Computed values

We ran r2SCAN on La2Tc3O9 (01-12) (P-3c1) and found that its valence band maximum below the vacuum level is 3.55 eV. We ran r2SCAN on Cu2ZnCr8TiS16 (110) (P-4m2) and found that its valence band maximum below the vacuum level is 5.47 eV. We ran r2SCAN on half-Heusler LiMgAs (110) and found that its valence band maximum below the vacuum level is 4.74 eV. When the (121) surface of cobaltous bromide (CoBr2) (Pnnm) is calculated with r²SCAN+rVV10, the valence band maximum below the vacuum level is 6.49 eV. When the (11-20) surface of AgInS2 (R-3m) is calculated with r2SCAN, the valence band maximum below the vacuum level is 5.55 eV. When Co2Fe4O9 (0001) (P-3c1) is calculated with r2SCAN, the valence band maximum below the vacuum level is 6.97 eV. When wurtzite lithium bromide (10-10) is calculated with r2SCAN, the valence band maximum below the vacuum level is 7.38 eV. When the (110) surface of SrBr2 (P42/mnm) is calculated with r2SCAN, the valence band maximum below the vacuum level is 7.14 eV. When Lu3RhO6 (21-34) (R-3) is calculated with r²SCAN+rVV10, the valence band maximum below the vacuum level is 3.91 eV. When AgCu2AsS4 (001) (I-42m) is calculated with r²SCAN+rVV10, the valence band maximum below the vacuum level is 5.25 eV. When Li3BP2O8 (100) (C2/c) is calculated with r2SCAN, the valence band maximum below the vacuum level is 7.49 eV. We ran r²SCAN+rVV10 on the (001) surface of HBO2 (P212121) and found that its valence band maximum below the vacuum level is 8.41 eV.